Relaxed structures from a DFT study of the aqueous cleavage of the Ga-O bond of Ga(OH)2(H2O)-OZn(OH)(H2O)2 (a cluster model of an oxide of In, Ga, Zn or Sn, such as IGZO or ITO) by water; 3 further explicit waters, hydrolysis

They can include metastable forms and fragments. Learned potentials proposed many of the starting structures.

The reactants' complex (1 Ga, 17 H, 11 O and 1 Zn atoms, singlet), relaxed in B3LYP-D4 in a continuum of water:
30
pbc="F F F"
O -2.423 0.526 -2.192
Zn -0.9 0.225 -1.033
O -1.504 -1.91 -0.822
O -1.164 0.424 1.017
O 0.958 -0.495 -1.421
Ga 2.454 -0.199 -0.305
O -0.021 2.216 -1.17
O 2.196 -1.297 1.17
O 4.056 -0.625 -1.112
O 2.258 1.622 0.091
O -4.15 -1.197 -1.235
O 0.608 2.119 2.146
O -0.294 -2.066 1.67
H -3.601 -0.439 -1.611
H -2.488 -1.883 -0.8
H -1.2 -2.201 0.065
H -0.548 1.074 1.451
H -0.948 -0.448 1.429
H 0.868 2.16 -0.722
H 2.782 -1.085 1.911
H 0.95 1.753 2.975
H 4.241 -0.048 -1.867
H -0.522 2.885 -0.679
H 3.075 2.131 -0.024
H -2.616 1.468 -2.293
H -4.591 -0.832 -0.454
H 0.889 -1.422 -1.696
H 1.324 1.968 1.474
H 0.674 -1.836 1.555
H -0.365 -2.586 2.483
